With DFT (PBEsol), we obtain for intermetallic NbPd (C2/m) a calculated bandgap of 0.00 eV. With DFT (PBEsol), we obtain for Al3InGa4P6Sb2 (Pm) a calculated bandgap of 0.00 eV.